First-principles data

According to r2SCAN+rVV10, Ni23Ge6Se4 (space group Amm2) has an enthalpy of formation of -0.28 eV per atom. According to r2SCAN, Sc4NiAu3Pb4 (space group P-43m) has an enthalpy of formation of -0.63 eV per atom. According to r2SCAN, MgHfIr2 (space group Fm-3m) has an enthalpy of formation of -0.91 eV per atom. At the r2SCAN+U level, Sr3MoO6 (space group R-3) shows an enthalpy of formation of -2.82 eV per atom.